crystal & space group & system & functional & remark & density of states within about 0.4 eV of the Fermi level [states/eV per atom] \\
\hline
Sc$_{3}$BIn & R$\bar{3}$m & - & DFT-PBE & doubtful & 0.827 \\
ThRu$_{2}$B$_{2}$ & Fddd & - & DFT (r2SCAN) & - & 0.321 \\
Ti$_{3}$Ta$_{3}$C$_{4}$Si$_{2}$ & P3m1 & substitutional vanadium on the Ta site (site 3 of 3), on 1 of 12 sublattice sites & DFT (r2SCAN) & - & 0.347 \\
K2Na2Pb2P3N & Fmm2 & - & DFT-PBE & - & 0.377 \\